Simulation summary

* hydroxylated m-HfO₂(1̄11) with terminal and bridging OH coverages of 2.3 and 2.3 nm⁻², surface Hf atom (bonded to 6 O and H; 1.6 Å below the adsorbate-free surface's top heavy atom; one of 2 alike) beside intact adsorbed BH3, adsorbed at an areal density of 0.76/nm²: r2SCAN+rVV10 d_min(Hf–O) 2.01 Å, longest Hf–O bond length 2.31 Å, r(Hf-H) 2.23 Å